Calculated properties

When NiIn5 [Pmma] is calculated with PBEsol, the density of states N(E) averaged over approximately E_F ± 0.4 eV is 0.416 states/eV per atom.
When BaFePtP2 [F222, orthorhombic] (-1.5% uniaxial strain along [110]) is calculated with r2SCAN, the density of states N(E) averaged over approximately E_F ± 0.4 eV is 0.569 states/eV per atom and the largest local spin magnetic moment μ_spin is 2.386 Bohr magnetons.
We ran HISS on YSi3 [I4/mmm, tetragonal] and found that its density of states N(E) averaged over approximately E_F ± 0.4 eV is 0.283 states/eV per atom.
When phosphorus [P2/m, monoclinic] is calculated with LDA, the density of states N(E) averaged over approximately E_F ± 0.4 eV is 0.062 states/eV per atom.
When NbVN2 [Imm2, orthorhombic] is calculated with WC, the density of states N(E) averaged over approximately E_F ± 0.4 eV is 0.220 states/eV per atom.
We ran AM05 on CrAl12 [Im-3, cubic] and found that its density of states N(E) averaged over approximately E_F ± 0.4 eV is 0.406 states/eV per atom.
We ran HSE06 on Co4Ga [I4/m] (spins alternating (001) planes) and found that its density of states N(E) averaged over approximately E_F ± 0.4 eV is 0.298 states/eV per atom and its largest local spin magnetic moment μ_spin is 1.736 Bohr magnetons.
When FeRu5Sn6 [C2/m, monoclinic] is calculated with AM05, the density of states N(E) averaged over approximately E_F ± 0.4 eV is 0.904 states/eV per atom, the spin polarization P close to the Fermi level is -18.27 % and the largest local spin magnetic moment μ_spin is 2.620 Bohr magnetons.
We ran r2SCAN-L on Cd6SnSSe6 [R3m, rhombohedral] and found that its density of states N(E) averaged over approximately E_F ± 0.4 eV is 0.092 states/eV per atom.
We ran r2SCAN on CdCo7O8 [P3m1, trigonal] (remark: not the ground state) and found that its density of states N(E) averaged over approximately E_F ± 0.4 eV is 0.377 states/eV per atom, its spin polarization P close to the Fermi level is -76.51 % and its largest local spin magnetic moment μ_spin is 2.644 Bohr magnetons.
When MgIr2O6 [P42/mnm, tetragonal] is calculated with N12, the density of states N(E) averaged over approximately E_F ± 0.4 eV is 0.524 states/eV per atom.
When PdGa5 [I4/mcm] is calculated with PBEsol, the density of states N(E) averaged over approximately E_F ± 0.4 eV is 0.261 states/eV per atom.